Simulation summary

Compound	Symmetry	System	Theory	Remark	Surface energy [J/m2]
In2Ni2Ca	C2/m, no. 12	(010) slab, 6.0 Å thick	HSE06	doubtful: it includes the strain energy of another functional's geometry	0.99